With harmonic transition-state theory on rev-vdW-DF2, we obtain for TaNCl2(ads) → TaNCl(ads) + Cl(ads) on ε-TaN(10-11) (N termination) (remark: this method missed its lab check on barriers; no saddle, as the path falls straight to the products) a log10 k_fwd (s⁻¹) at 200 °C of 9.0, a log10 k_fwd (s⁻¹) at 300 °C of 9.6, a log10 k_fwd (s⁻¹) at 400 °C of 10.1 and a lg(k_rev/s⁻¹) at 300 °C, site-normalised, unit coverages of 8.3.
Calculations on the V_C–B_Si center in 4H-silicon carbide (4H polytype, charge -1, C1 symmetry, local vibrational mode: the 2nd highest of 2, mostly of atoms other than the defect's B, in a phonon gap) with r2SCAN yield a kinetic energy distribution (KED) fraction for one carbon atom 1.64 Å from the defect's boron of 0.35, a kinetic energy distribution (KED) fraction for one carbon atom 1.65 Å from the defect's boron of 0.26 and a fractional contribution of the defect's boron atom to the kinetic energy of the mode of 0.04.
With r2SCAN, we obtain for an O atom (bonded to 3 Ga at 1.85 to 1.96 Å) (the higher in coupling of 2 such) in a-InGaO (In:Ga = 1:5) (pristine structure from quench run 1) (remark: such values missed their lab check; a learned potential made the glass) a ¹⁷O quadrupole coupling C_Q (eQV_zz/h) of 4.92 MHz and an asymmetry ηQ of the quadrupole coupling tensor of 0.68.
With ωB97M-V/SMD//B3LYP-D4, we obtain for the second transition state in the aqueous cleavage of the Si-Si bond of Si(OH)2-Si on an edge of a ten-atom cage cut from silicon and capped with H, as on a (100) face (a cluster model of silicon) by OH⁻ (3 further explicit waters, etchant at 1 mol/L, associative path; at this point: Si-Si breaks) a Wiberg index of the scissile Si–Si bond to the leaving group of 0.32, a charge of the central Si in Knizia's intrinsic atomic orbital scheme of 1.43 e and a leaving Si atom charge (IAO) of -0.33 e.
With LAK with a full core hole on r2SCAN geometries, we obtain for an O atom (neighbours Zn at 2.05 Å (which has 4 O), In at 2.14 Å (5 O), In at 2.17 Å (6 O), In at 2.27 Å (5 O); 2.54 Å from the defect) at an O vacancy (charge 0; the missing O was bonded to 3 In and 1 Zn; nearest metals In at 1.7 Å, In at 2.1 Å, Zn at 2.4 Å, In at 2.7 Å and Zn at 3.1 Å) in In-Ga-Zn oxide (amorphous, 4:2:3 metal atomic ratio) (remark: such values missed their lab check; a learned potential made the glass; it may ionize in a larger cell) an O K-edge absorption onset shift relative to the same atom without the defect of -0.24 eV and an O K-edge XAS centroid shift vs. the same atom in the defect-free structure of 0.13 eV.
Calculations on the point defect Ru_i in wurtzite aluminum nitride with DD-RSH-CAM (remark: a lower state may be missing; less sure for a partly filled d or f shell; this method missed its lab check) yield a (−/0) CTL above the VBM of 5.17 eV and a (−/0) CTL below the CBM of 1.23 eV.
Calculations on CH2CHCH2(ads) → CH2CHCH(ads) + H(ads) on the Rh(211) surface with harmonic transition-state theory on RPBE//rev-vdW-DF2 yield a log10 k_fwd (s⁻¹) at 200 °C of 4.6, a log10 k_fwd (s⁻¹) at 300 °C of 5.9, a log10 k_fwd (s⁻¹) at 400 °C of 6.9 and a lg(k_rev/s⁻¹) at 300 °C, site-normalised, unit coverages of 10.3.
With B2GP-PLYP-D3(BJ)//ωB97X-D3(BJ), we obtain for the gas-phase dissociation MnMe(CO)4 → Mn(CO)4 + CH3 (remark: not checked against measurements; a ground state's spin is unsure; spin-contaminated) a bond dissociation energy at 0 K of 2.54 eV.
Calculations on a Zn atom (bonded to 4 O at 1.93 to 2.14 Å) in a-InGaZnO4 at a low density of 5.53 g/cm³ (pristine structure from quench run 5) with LAK on r2SCAN geometries (remark: such values missed their lab check; a learned potential made the glass) yield a ⁶⁷Zn quadrupole coupling C_Q (eQV_zz/h) of 17.5 MHz.
With a collision-limit estimate on ωB97M-V//PBE0-D3(BJ), we obtain for the gas-phase reaction Li(dmae) → Li + dmae (dmae: 2-dimethylaminoethoxo) (remark: not checked against measurements) an upper bound on log10(k∞/s⁻¹) at 200 °C of -28.7, an upper bound on log10(k∞/s⁻¹) at 300 °C of -20.7 and an upper bound on log10(k∞/s⁻¹) at 400 °C of -15.1.
Calculations on RuCp2 adsorbed on α-cristobalite SiO2(101) with 4.9 Si-CH3 per nm² (coverage 0.61 per nm², intact) with RPBE-D3//r2SCAN+rVV10 (remark: not checked against measurements) yield an adsorption energy, defined as E(adsorbate/surface) − E(surface) − E(free adsorbate) of -0.55 eV.
With LAK on r2SCAN geometries, we obtain for an O atom (bonded to 4 In at 2.13 to 2.39 Å) in In-Ga-Zn oxide (amorphous, 10:1:1 metal atomic ratio) (pristine structure from quench run 4) (remark: such values missed their lab check; a learned potential made the glass) a ¹⁷O quadrupole coupling C_Q (eQV_zz/h) of 1.12 MHz.
Calculations on the aqueous-phase reaction of Ga(OH)2(OGa(OH)2(H2O))(H2O) with HCl to give GaCl(OH)2(H2O) and Ga(OH)3(H2O) (1 M undissociated species in pure water, implicit solvent only) with DLPNO-CCSD(T)/CBS//B3LYP-D4 plus ωB97M-V/SMD solvation (remark: checked against only a few measurements) yield a Gibbs free energy of reaction at 25 °C of -29.4 kJ mol⁻¹.
With r2SCAN+rVV10, we obtain for the (010) surface of β-Ga2O3, hydroxylated with 5.8 terminal and 5.8 bridging OH groups per nm², following adsorption of 1.5 HCl per nm² (1.37 nm² surface cell) (remark: from a provisional projection) a baseline mean ICOHP per surviving Ga–O back bond, prior to modification, surface Ga that goes on to bond 1 added Cl of -4.82 eV and a mean ICOHP of the intact Ga–O back bonds after modification, for surface Ga bonded to 1 added Cl of -4.77 eV.
With r2SCAN+rVV10, we obtain for Ti-doped tetragonal HfO2 (P42/nmc) with 12.5% of the cation sites substituted (epitaxial constraint: polar phase (111), biaxial strain 0%, orientation of lowest energy for this phase, 1 SQS, Hf28Ti4O64) (remark: this method missed its lab check; the tetragonal cell is distorted, and is tetragonal only on average) a one third of the trace of the static dielectric tensor at fixed strain of 31.0, a static permittivity normal to the film at fixed strain, with its fourfold axis at about 55° to the film's normal of 30.6, a smallest principal static relative permittivity, strain-clamped of 18.6, an intermediate principal value of the clamped static dielectric tensor of 35.9 and a highest principal static k value at fixed strain of 38.4.
With PBEsol, we obtain for the band of the rock of CH3 bonded to C (mixed with the C-C stretch of CH3 bonded to C; rock of CH3 bonded to N; the 2nd highest in wavenumber of 4 such; 5 modes per cell) at the reacting site after the step Hf(NEtMe)4 → Hf(NEtMe)3* + NEtMe* on p(2×2) buckled-dimer reconstruction of clean Si(100) (cell area 1.2 nm²) (remark: the product may have lower forms) an intensity-weighted band centre (harmonic) of 1056 1/cm.